According to binary-encounter-Bethe (BEB) theory on Hartree-Fock orbitals with an ωB97M-V threshold, gaseous BCl2(acac) (name: (acetylacetonato)dichloroborane) (remark: not checked against measurements) has an ionization rate constant Kiz for Maxwellian electrons at Te = 2 eV of 3.6e-16 m³/s, an ionization rate constant Kiz for Maxwellian electrons at Te = 3 eV of 3.3e-15 m³/s, an ionization rate constant Kiz for Maxwellian electrons at Te = 5 eV of 2.3e-14 m³/s and an ionization rate constant Kiz for Maxwellian electrons at Te = 10 eV of 1.3e-13 m³/s.
At the binary-encounter-Bethe (BEB) theory on Hartree-Fock orbitals with an ωB97M-V threshold level, gaseous HfCl4(OMe2) (name: tetrachloro(dimethyl ether)hafnium) (remark: not checked against measurements; Hartree-Fock's electronic state may differ from DFT's) shows an ionization rate constant Kiz for Maxwellian electrons at Te = 2 eV of 3.1e-16 m³/s, an ionization rate constant Kiz for Maxwellian electrons at Te = 3 eV of 3.3e-15 m³/s, an ionization rate constant Kiz for Maxwellian electrons at Te = 5 eV of 2.5e-14 m³/s and an ionization rate constant Kiz for Maxwellian electrons at Te = 10 eV of 1.4e-13 m³/s.
According to binary-encounter-Bethe (BEB) theory on Hartree-Fock orbitals with an ωB97M-V threshold, gaseous SiHMe (name: hydrido(methyl)silicon) (remark: not checked against measurements) has an ionization rate constant Kiz for Maxwellian electrons at Te = 2 eV of 4.6e-16 m³/s, an ionization rate constant Kiz for Maxwellian electrons at Te = 3 eV of 2.8e-15 m³/s, an ionization rate constant Kiz for Maxwellian electrons at Te = 5 eV of 1.5e-14 m³/s and an ionization rate constant Kiz for Maxwellian electrons at Te = 10 eV of 6.3e-14 m³/s.
According to binary-encounter-Bethe (BEB) theory on Hartree-Fock orbitals with an ωB97M-V threshold, gaseous Ir(Me-amd)(C2H4)2 (name: (N,N'-dimethylacetamidinato)bis(ethylene)iridium) (remark: not checked against measurements; Hartree-Fock's electronic state may differ from DFT's) has an ionization rate constant Kiz for Maxwellian electrons at Te = 2 eV of 1.5e-15 m³/s, an ionization rate constant Kiz for Maxwellian electrons at Te = 3 eV of 9e-15 m³/s, an ionization rate constant Kiz for Maxwellian electrons at Te = 5 eV of 4.8e-14 m³/s and an ionization rate constant Kiz for Maxwellian electrons at Te = 10 eV of 2.3e-13 m³/s.
At the binary-encounter-Bethe (BEB) theory on Hartree-Fock orbitals with an ωB97M-V threshold level, gaseous SnMe3(dmp) (name: (3-dimethylaminopropyl)trimethyltin) (remark: not checked against measurements) shows an ionization rate constant Kiz for Maxwellian electrons at Te = 2 eV of 7.7e-16 m³/s, an ionization rate constant Kiz for Maxwellian electrons at Te = 3 eV of 5.8e-15 m³/s, an ionization rate constant Kiz for Maxwellian electrons at Te = 5 eV of 3.7e-14 m³/s and an ionization rate constant Kiz for Maxwellian electrons at Te = 10 eV of 1.9e-13 m³/s.
At the binary-encounter-Bethe (BEB) theory on Hartree-Fock orbitals with an ωB97M-V threshold level, gaseous VO2(OH) (name: hydroxodioxovanadium) (remark: not checked against measurements; its ionization threshold is unsure; Hartree-Fock's electronic state may differ from DFT's) shows an ionization rate constant Kiz for Maxwellian electrons at Te = 2 eV of 5.8e-17 m³/s, an ionization rate constant Kiz for Maxwellian electrons at Te = 3 eV of 6.7e-16 m³/s, an ionization rate constant Kiz for Maxwellian electrons at Te = 5 eV of 5.9e-15 m³/s and an ionization rate constant Kiz for Maxwellian electrons at Te = 10 eV of 3.8e-14 m³/s.
At the binary-encounter-Bethe (BEB) theory on Hartree-Fock orbitals with an ωB97M-V threshold level, gaseous BeF2 (name: beryllium difluoride) (remark: not checked against measurements; its ionization threshold is unsure) shows an ionization rate constant Kiz for Maxwellian electrons at Te = 2 eV of 6.8e-18 m³/s, an ionization rate constant Kiz for Maxwellian electrons at Te = 3 eV of 1.3e-16 m³/s, an ionization rate constant Kiz for Maxwellian electrons at Te = 5 eV of 1.6e-15 m³/s and an ionization rate constant Kiz for Maxwellian electrons at Te = 10 eV of 1.4e-14 m³/s.
According to binary-encounter-Bethe (BEB) theory on Hartree-Fock orbitals with an ωB97M-V threshold, gaseous GaCl2(Me-amd) (name: dichloro(N,N'-dimethylacetamidinato)gallium) (remark: not checked against measurements) has an ionization rate constant Kiz for Maxwellian electrons at Te = 2 eV of 4.8e-16 m³/s, an ionization rate constant Kiz for Maxwellian electrons at Te = 3 eV of 3.9e-15 m³/s, an ionization rate constant Kiz for Maxwellian electrons at Te = 5 eV of 2.6e-14 m³/s and an ionization rate constant Kiz for Maxwellian electrons at Te = 10 eV of 1.4e-13 m³/s.
According to binary-encounter-Bethe (BEB) theory on Hartree-Fock orbitals with an ωB97M-V threshold, gaseous SiFClBrI (name: bromochlorofluoroiodosilane) (remark: not checked against measurements) has an ionization rate constant Kiz for Maxwellian electrons at Te = 2 eV of 3.5e-16 m³/s, an ionization rate constant Kiz for Maxwellian electrons at Te = 3 eV of 3.1e-15 m³/s, an ionization rate constant Kiz for Maxwellian electrons at Te = 5 eV of 2.1e-14 m³/s and an ionization rate constant Kiz for Maxwellian electrons at Te = 10 eV of 1.1e-13 m³/s.
According to binary-encounter-Bethe (BEB) theory on Hartree-Fock orbitals with an ωB97M-V threshold, gaseous BHMeCl (name: chloro(methyl)borane) (remark: not checked against measurements) has an ionization rate constant Kiz for Maxwellian electrons at Te = 2 eV of 1.1e-16 m³/s, an ionization rate constant Kiz for Maxwellian electrons at Te = 3 eV of 1.2e-15 m³/s, an ionization rate constant Kiz for Maxwellian electrons at Te = 5 eV of 9.1e-15 m³/s and an ionization rate constant Kiz for Maxwellian electrons at Te = 10 eV of 5.3e-14 m³/s.
At the binary-encounter-Bethe (BEB) theory on Hartree-Fock orbitals with an ωB97M-V threshold level, gaseous InH2(OMe) (name: dihydrido(methoxo)indium) (remark: not checked against measurements) shows an ionization rate constant Kiz for Maxwellian electrons at Te = 2 eV of 2.9e-16 m³/s, an ionization rate constant Kiz for Maxwellian electrons at Te = 3 eV of 2.2e-15 m³/s, an ionization rate constant Kiz for Maxwellian electrons at Te = 5 eV of 1.3e-14 m³/s and an ionization rate constant Kiz for Maxwellian electrons at Te = 10 eV of 6.6e-14 m³/s.
According to binary-encounter-Bethe (BEB) theory on Hartree-Fock orbitals with an ωB97M-V threshold, gaseous Os(OH)2 (name: dihydroxoosmium) (remark: not checked against measurements; its ionization threshold is unsure; Hartree-Fock's electronic state may differ from DFT's; a ground state's spin is unsure) has an ionization rate constant Kiz for Maxwellian electrons at Te = 2 eV of 3e-16 m³/s, an ionization rate constant Kiz for Maxwellian electrons at Te = 3 eV of 2.1e-15 m³/s, an ionization rate constant Kiz for Maxwellian electrons at Te = 5 eV of 1.2e-14 m³/s and an ionization rate constant Kiz for Maxwellian electrons at Te = 10 eV of 6.1e-14 m³/s.